Computed values

compound & symmetry & theory & m$_e$* [m0] \\
\hline
Cd3PuO6 & R-3 & r²SCAN & 14.00 \\
manganese indium oxide (MnIn$_3$O$_6$) & R$\bar{3}$, rhombohedral & r2SCAN+U & 0.44 \\
zirconium iridium bismuth arsenide (Zr$_2$Ir$_2$BiAs) & Pm, monoclinic & r²SCAN & 0.11 \\
copper magnesium palladium oxide (CuMgPdO$_4$) & Imma, orthorhombic & r²SCAN & 0.63 \\
rubidium erbium thulium selenide (Rb$_2$ErTmSe$_4$) & P2/m, monoclinic & r2SCAN+rVV10 & 0.50 \\
C$_{16}$H$_{30}$CrO$_4$P$_2$ & P$\bar{1}$, triclinic & r2SCAN+rVV10 & 14.00 \\
rubidium cerium bismuth selenide (Rb$_2$CeBiSe$_4$) & P2/m, monoclinic & r2SCAN+rVV10 & 0.41 \\
MgSnSb2 & I-42d & r2SCAN+rVV10 & 0.10 \\
Mg3Al7Si4O22 & Amm2 & r²SCAN & 12.00 \\
Cs$_2$TaBr$_4$F$_2$ & #12 & r2SCAN+rVV10 & 20.00 \\
sodium cadmium platinum oxide (Na$_2$CdPt$_2$O$_6$) & C2/m, monoclinic & r²SCAN & 1.70 \\
potassium sodium lead fluoride (KNaPb$_2$F$_6$) & P2$_1$/c, monoclinic & r²SCAN & 0.81 \\
ammonium bromide phase IV & - & r2SCAN+rVV10 & 0.34 \\
C$_4$H$_{14}$B$_5$NO$_{11}$ & P$\bar{1}$, triclinic & r2SCAN+rVV10 & 0.91 \\
potassium europium mercury antimonide (KEuHgSb) & F$\bar{4}$3m, cubic & r2SCAN+rVV10 & 0.20 \\
SmYS2I2 & Pmm2 & r2SCAN+rVV10 & 1.20 \\
cesium rubidium oxide (CsRb$_3$O$_2$) & Pn$\bar{3}$m, cubic & r2SCAN+rVV10 & 0.37 \\
wolframite-type magnesium molybdate & P2/c, monoclinic & r²SCAN & 2.20 \\
thallium cerium bismuth sulfide (Tl$_2$CeBiS$_4$) & P2/m, monoclinic & r2SCAN+rVV10 & 0.35 \\
InPSe2S2 & C2 & r2SCAN+rVV10 & 0.89 \\
FeZnRb$_5$CsO$_5$ & Cm, monoclinic & r2SCAN+U & 0.47 \\
lithium scandium rhodium oxide (Li$_3$ScRh$_2$O$_6$) & C2/m, monoclinic & r²SCAN & 1.90 \\
C$_{14}$H$_{14}$N$_4$ & P$\bar{1}$, triclinic & r2SCAN+rVV10 & 6.00 \\
BaAl4Sb2O12 & I4/m & r²SCAN & 0.47 \\